DFT results

* reaction Ru(CH3)Cp(CO)2* → RuCp(CO)2* + CH3* on Ru(0001) precovered with 10.1 O per nm², A = 1.59 nm²: rev-vdW-DF2 transition-state Ru–C bond length for the bond being broken 3.06 Å, imaginary frequency of the transition state (magnitude, rigid slab) 40 cm-1, net Bader charge of the adsorbate at the transition state 0.60 e, zero-point energy correction to the forward activation energy -0.02 eV